DFT results

triclinic OsPbLi2Cl8 (space group P-1) | DFT-HSE06 | calculated bandgap 1.39 eV
cubic RhCoTiGe (space group F-43m) | DFT-r2SCAN | threshold photon energy ħω_ib for interband absorption 0.84 eV | solar energy absorption of an opaque layer 49 % | T_lum (film thickness 10 nm) 14 % | average interband ε₂ between 800 and 2500 nm 11